DFT results

neodymium telluride (NdTe), (001) thin film, about 10 Å thick, with Mn for the outermost Nd by PBEsol+SOC → WF 4.52 eV
lanthanum iridium germanide (LaIr4Ge6) (I-42m), (001) surface plane, 8.9 Å film by r2SCAN → density of states within about 0.2 eV of the Fermi energy 0.401 states/eV per atom